* SrCaZn2O4 [Pmn21]: vdW-DF-cx (remark: doubtful: it includes the strain energy of another functional's geometry) mixing energy relative to SrZnO₂ and CaZnO₂ in the Pnma structure 14.93 meV/atom